Calculated properties

* grain boundary diffusion of Ag along the Σ5 (210)[001] symmetric tilt grain boundary in fcc Cu: RPBE (remark: the same calculation in r2SCAN missed its lab check) Ag_Cu–V_Cu pair migration barrier along [001] 0.95 eV, Ag_Cu–V_Cu pair migration barrier along [1-20] 0.95 eV, Ag interstitial(cy) migration barrier along [001] 1.14 eV, Ag interstitial(cy) migration barrier along [1-20] 1.23 eV